First-principles data

## TiN(111), with a full layer of O in the places of the next N, and H on one O in three, carrying the product of O-H* + Ru(dmbd)(CO)3 → O-Ru(CO)3(dmbd·H)*, H2 adsorbed, 0.93 nm² surface unit cell
optB88-vdW//r²SCAN+rVV10 results
remark: not checked against measurements; includes a rearrangement of the surface
energy change on adsorption of the intact molecule (negative if bound): -0.20 eV

## a-HfO2 with an OH site density of 6.7 sites/nm², GeCl4 adsorbed, 1.19 nm² surface unit cell
rev-vdW-DF2//r²SCAN+rVV10 results
remark: not checked against measurements; one patch of a glass that a learned potential made
energy change on adsorption of the intact molecule (negative if bound): -1.00 eV